Computed values

HSEsol run on rock-salt PbSe (Fm3̄m) finished: highest phonon at Γ with LO-TO splitting = 148 cm⁻¹, LO phonon at Γ = 148 cm⁻¹ [expt.: zone-centre LO phonon 133 cm⁻¹ (NaCl type, 300 K)]
revPBE run on antifluorite Mg₂Si finished: highest phonon at Γ with LO-TO splitting = 331 cm⁻¹, LO phonon at Γ = 331 cm⁻¹ [expt.: zone-centre LO phonon 350 cm⁻¹ (300 K, free-carrier Drude term subtracted, dispersive Fourier reflection spectroscopy)]